First-principles data

Task: estimate the r2SCAN result for a neutral Al-on-Se antisite in AlSeO4F in P-1 (28-atom cell).
Answer: net spin magnetisation per cell 3 μB and max. atomic spin moment m$_{s}$ 0.636 μB

Q: What does HSE06 give for Ba2Sr2Au2O in I4/mmm?
A: The calculated energy band gap is 0.00 eV.

Q: What does HSE06+D3 give for the B$_\text{Sb}$ defect in alpha-antimony(III) telluride (substituted fraction x = 1/14)?
A: The calculated maximum bandgap in the neighbourhood of the Fermi energy is 0.872 eV and the calculated occupied-unoccupied gap is 0.872 eV.
Experimentally, undoped Sb2Te3 (tetradymite, R-3m) has a band gap of 0.3 eV (298 K).

Task: estimate the vdW-DF3-opt2 result for Ga substituting for Si (6-fold site) in Sc2ZrNi4Si4 in Immm (1 in 16) (remark: doubtful: it includes the strain energy of another functional's geometry).
Answer: ΔE$_{sub}$ 0.93 eV

Task: estimate the HISS+SOC result for the (110) CaIr$_{2}$Sn$_{2}$ surface in No. 129 (6.5-Å-thick slab).
Answer: work function Φ 3.89 eV

Q: What does PBEsol give for the (11-20) surface of InAl2P2Sb in P3m1 (8.1 Å film)?
A: The calculated energy band gap is 0.74 eV.

Q: What does HSE12 give for the (110) surface of Pd5Ag4Zn in P4/mmm (4.0 Å film)?
A: The calculated energy band gap is 0.00 eV.

Q: What does PBEsol give for the Al$_\text{Si}$ defect (site 3 of 4) in ordered Sn$_{0.5}$Ge$_{0.5}$Si$_{2}$N$_{4}$ in No. 6 (substituted fraction x = 1/8) (remark: doubtful: the moment doesn't fit the electron count, so bands are partly filled on this k-mesh)?
A: The net spin magnetisation per cell is 0.666 μB and the max. atomic spin moment m$_{s}$ is 0.149 μB.

Task: estimate the BLYP result for the (100) surface of HfMoN2 in Pnma (8.1 Å film) (remark: doubtful: it includes the strain energy of another functional's geometry).
Answer: surface energy per unit area 2.54 J m-2

Q: What does WC give for a neutral Ca vacancy (13-fold site) in Ca6ZnAl in C2/m (32-atom cell)?
A: The average DOS within approximately ±0.4 eV of the Fermi level is 0.874 states/eV per atom.

Task: estimate the rVV10 result for ZrOTe in No. 129.
Answer: electron band mass 1.07 m_e

Q: What does HSE06 give for the (100) surface of Pt8In in I4/mmm (12.6 Å film)?
A: The calculated energy band gap is 0.00 eV.